formula & symmetry & case & theory & result \\
\hline
MgS & F-43m & carriers: both & a model fitted to full electron-phonon transport (PBEsol, on bands fitted to HSE06's) & n-type PF_max (averaged over directions, model fitted to full electron-phonon matrix elements) 3.4 μW/(cm K²) \\
ilmenite-type ZnGeO3 & R-3 & - & a model fitted to full electron-phonon transport (PBEsol, on bands fitted to HSE06's) & n-type PF_max (averaged over directions, model fitted to full electron-phonon matrix elements) 4.0 μW/(cm K²) \\
ZnAl2GeN4 & Pmn21 & carriers: both & a model fitted to full electron-phonon transport (PBEsol, on bands fitted to HSE06's) & n-type PF_max (averaged over directions, model fitted to full electron-phonon matrix elements) 14 μW/(cm K²); peak directionally averaged thermoelectric power factor for holes, predicted by a model fit to full matrix elements 15 μW/(cm K²) \\
K2CaP2O6 & C2/m & - & a model fitted to full electron-phonon transport (PBEsol, on bands fitted to HSE06's) & n-type PF_max (averaged over directions, model fitted to full electron-phonon matrix elements) 1.5 μW/(cm K²) \\
Zn2TeS & P-4m2 & - & a model fitted to full electron-phonon transport (PBEsol, on bands fitted to HSE06's, with spin-orbit coupling) & n-type PF_max (averaged over directions, model fitted to full electron-phonon matrix elements) 5.6 μW/(cm K²) \\
defect chalcopyrite CdGa2Se4 & I-4 & - & a model fitted to full electron-phonon transport (PBEsol, on bands fitted to HSE06's) & n-type PF_max (averaged over directions, model fitted to full electron-phonon matrix elements) 5.6 μW/(cm K²) \\
CdRh2O4 & Fd-3m & - & a model fitted to full electron-phonon transport (PBEsol, on bands fitted to HSE06's) & n-type PF_max (averaged over directions, model fitted to full electron-phonon matrix elements) 36 μW/(cm K²) \\
ZnTe & F-43m & carriers: both & a model fitted to full electron-phonon transport (PBEsol, on bands fitted to HSE06's, with spin-orbit coupling) & n-type PF_max (averaged over directions, model fitted to full electron-phonon matrix elements) 8.2 μW/(cm K²); peak directionally averaged thermoelectric power factor for holes, predicted by a model fit to full matrix elements 13 μW/(cm K²) \\
ZnAlSbTe & R3m & - & a model fitted to full electron-phonon transport (PBEsol, on bands fitted to HSE06's, with spin-orbit coupling) & n-type PF_max (averaged over directions, model fitted to full electron-phonon matrix elements) 12 μW/(cm K²) \\
cadmium thiogallate (CdGa2S4) & - & - & a model fitted to full electron-phonon transport (PBEsol, on bands fitted to HSE06's) & n-type PF_max (averaged over directions, model fitted to full electron-phonon matrix elements) 4.0 μW/(cm K²) \\
SrZn2O3 & Immm & - & a model fitted to full electron-phonon transport (PBEsol, on bands fitted to HSE06's) & n-type PF_max (averaged over directions, model fitted to full electron-phonon matrix elements) 2.5 μW/(cm K²) \\
ZnBeO2 & Pna21 & carriers: electrons & a model fitted to full electron-phonon transport (PBEsol, on bands fitted to HSE06's) & n-type PF_max (averaged over directions, model fitted to full electron-phonon matrix elements) 5.1 μW/(cm K²) \\